Calculated properties

ωB97X-D3(BJ) gives the Ta(N(CH3)2)4(SiH3) + SiH3N(CH3)2 product channel of the gas-phase Ta(N(CH3)2)5 + Si2H6 reaction a length of the newly formed Ta–Si bond in the first product of 2.64 angstrom, a Mayer bond index for the Ta-Si bond formed in the first product of 0.95, a charge on Ta in the first product from Hirshfeld population analysis of 0.61 e, a r_Si–N (new bond in product 2) of 1.72 angstrom, a Mayer bond order (MBO) of the newly formed Si–N bond in the second product of 1.11 and a Hirshfeld charge on Si in the second product of 0.34 e.